| compound | space group | case | functional | result |
|---|---|---|---|---|
| ZnRu$_2$O$_6$ | P321 | - | r2SCAN meta-GGA | mass density 6.58 g/cm³; E$_{hull}$ (compound itself excluded from the hull) 45 meV atom⁻¹; atomization energy per atom 4.61 eV/atom; total density of states (TDOS) at E$_F$ 0.10 per eV per atom |
| Hf$_4$N$_5$ | I4/m | - | r2SCAN meta-GGA | average volume per atom 13 A^3/atom |
| ScMg$_2$Ni | I4/mmm | - | r2SCAN meta-GGA | formation enthalpy -0.2 eV/atom |
| MoCoP | Pnma | (013) surface | r2SCAN meta-GGA | surface energy γ 2.4 J/m2 |
| Ti4MnRu3 | P4/mmm | (102) surface | r2SCAN meta-GGA | surface energy γ 2.8 J/m2 |
| Fe30Pd23 | R-3 | - | r2SCAN meta-GGA | average volume per atom 14 A^3/atom |
| TaMoB(130) slab | Cmcm | - | r2SCAN meta-GGA | work function 4.1 eV |
| KNbOI$_4$ | C2 | - | DD-r²SCANH with spin-orbit coupling | E$_g$^dir − E$_g$ (DD-r2SCANH) 0.00 eV |
| Sc$_5$Se$_6$ | C2/m | - | r²SCAN, at 300 K with vibrations | equilibrium volume at 300 K (r2SCAN + phonons) 22.08 A^3/atom |
| HfTaN | P4/nmm | - | DFT (PBEsol) | average volume per atom 14 A^3/atom |
| CaMn2Ge2 | I4/mmm | - | r2SCAN meta-GGA | formation enthalpy -0.5 eV/atom |
| Ti$_3$Pd$_7$(112) slab | P4/mmm | - | r2SCAN meta-GGA | surface energy γ 1.8 J/m2 |